We ran r²SCAN on GaInZnSe$_2$S$_2$ in No. 5 (at a temperature of 600 K) and found that its cubic-to-harmonic force ratio in percent at classical thermal displacements is 26, its percentage contribution of four-phonon processes to the scattering of heat-carrying phonons is 15 and its off-diagonal contribution to lattice thermal conductivity in percent is 3.